Calculated properties

Crystal  Space group  System  Functional  Remark  Result
titanium silicon carbide (Ti3SiC2)  #194  silver-on-carbon substitution  r2SCAN  -  Bader charge on Ag -0.76 e; Ag site moment, m(Ag) 0 μ_B; Ω_rel 13.1 Å^3; d_min(Ag-Ti) 2.43 Å; d_min(Ag-C) 2.45 Å; d_min(Ag-Si) 3.06 Å
single Ag impurity in porous organosilicate glass (SiCOH) with methyl groups numbering two-thirds of the Si atoms  -  charge state +1, averaged over the lowest-energy site in each cell  r2SCAN  the glass is a bond-switching model  Bader charge of Ag 0.73 e; total spin moment of the cell 0.0 μ_B
adsorbate-free Ag(111)  -  surface Ag atom (bonded to 9 Ag, and to C of the adsorbate; 0.2 Å above the adsorbate-free surface's top heavy atom) beside the adsorbed product of the step AlMe3 → AlMe2* + Me*, at a coverage of 0.87/nm²  r2SCAN on r2SCAN+rVV10 geometries  the product may have lower forms  ground-state q_Bader(Ag) 0.07 e; final-state partial charge on Ag from Bader analysis, including the charge of the core hole 0.51 e
amorphous Mo2C with one added Ag atom  -  largest interstitial voids as initial sites, relaxed, arithmetic mean over sites  r2SCAN  a learned potential made the glass  Bader partial charge of silver at the transition state of the lowest-activation-energy hop -0.43 e; volume enclosed by the zero-flux surfaces around Ag at the lowest-barrier hop's saddle point 17.4 Å^3; magnetic moment of Ag at the saddle point of the lowest-barrier hop 0 μ_B; nearest-neighbour distance of Ag at the saddle point of the lowest-barrier hop 2.41 Å
an extra Ag atom in amorphous Si4O5N2  -  charge 0, mean over cells' lowest sites  r2SCAN  a learned potential made the glass; charge or spin leaves the guest in some cells  Bader charge of Ag 0.49 e; total spin moment of the cell 1 μ_B
amorphous Ru46W28N26 with one W atom replaced by Ag  -  site average  r2SCAN  a learned potential made the glass  Bader charge of Ag 0.12 e; QTAIM atomic volume of Ag 15.3 Å^3; magnetic moment of the silver atom, m(Ag) 0 μ_B; nearest-neighbour distance from Ag 2.33 Å
purple plague (AuAl2)  #225  silver-on-gold substitution  r2SCAN  -  Bader charge on Ag -3.04 e; Ag site moment, m(Ag) 0 μ_B; Ω_rel 0.9 Å^3; d_min(Ag-Al) 2.61 Å
single Ag impurity atom in H-free SiOC glass with 9% C  -  0 charge state, average over supercells  r2SCAN  the glass is a bond-switching model  Bader net charge qB of Ag at the initial site of the migration path 0.28 e; total spin magnetic moment at the initial NEB endpoint 1 μ_B; NN distance of Ag (initial state, IS, of the migration path) 2.79 Å; E_strain of the glass (initial state of migration) 1.03 eV
NbB2  P6/mmm  Ag migration by the vacancy mechanism, on Nb's site, paired with a vacancy of Nb  r2SCAN  -  Bader charge on Ag in the most stable configuration 0.24 e; local magnetic moment on Ag in the most stable configuration 0 μ_B; defect-induced volume change upon relaxation, lowest-energy state -0.6 Å^3; d_min(Ag-B) in the lowest-energy configuration 2.19 Å; d_min(Ag-Nb) in the lowest-energy configuration 2.85 Å
copper (Cu)  #225  (111) cleavage through a layer of substitutional Ag on Cu sites, Γ_Ag = 9.04 nm⁻² (1 per 2 primitive 2D cells), cell charge q = 0, cleavage between atomic planes spaced by 2.06 Å, pre-cleavage state with Ag in the host  r2SCAN  -  Bader charge on Ag -0.12 e; nearest-neighbour Ag-Ag distance 2.527 Å; out-of-plane expansion at the sheet 0.31 Å